Computed values

At the HSE06 on r2SCAN geometries level, a Zn atom (neighbours O at 1.92 and 1.94 Å; H at 1.53 Å; nearest metal Zn at 2.87 Å; 1.53 Å from the defect) at an O vacancy holding one H (charge -1; as H on metal; the missing O was bonded to 2 In and 1 Zn; nearest metals In at 1.4 Å, In at 2.4 Å, Zn at 2.6 Å, Ga at 3.1 Å and In at 3.7 Å) in amorphous InGaZnO4 of low density (4.75 g/cm³) (remark: such values missed their lab check; a learned potential made the glass; metals trap two of the electrons, and in HSE06 such forms are almost never as stable as charge +1) shows a nuclear quadrupole coupling constant C_Q of ⁶⁷Zn of 52.3 MHz and an EFG asymmetry parameter η of 0.66.